DFT results

formula, symmetry, case, theory, cell volume per atom [Å³/atom]
Ag7Sn, Fm-3m, +0.5% biaxial strain in the (111) plane, r2SCAN+SOC, 18.1